First-principles data

compound, symmetry, case, theory, O vacancy formation energy with RPA correction [eV]
CdSb2O6, P-31m, neutral Va_O, r2SCAN with the RPA's correction, 3.86
LiTaO2, P63/mmc, neutral Va_O, r2SCAN with the RPA's correction, 6.01
MgCdZn2O4, I-42m, neutral Va_O, r2SCAN with the RPA's correction, 4.16
HfSnO4, Cmmm, neutral O vacancy, r2SCAN with the RPA's correction, 5.24
ScMoO4, P-1, neutral Va_O, r2SCAN with the RPA's correction, 5.29
K2Ga4O7, P-31m, neutral Va_O, r2SCAN+rVV10 with the RPA's correction, 4.94
LaPd3O4, Pm-3n, neutral Va_O, r2SCAN with the RPA's correction, 2.66
zircon-type BiVO4, -, neutral Va_O, r2SCAN with the RPA's correction, 4.77
wolframite-type ScTaO4, -, neutral Va_O, r2SCAN with the RPA's correction, 6.67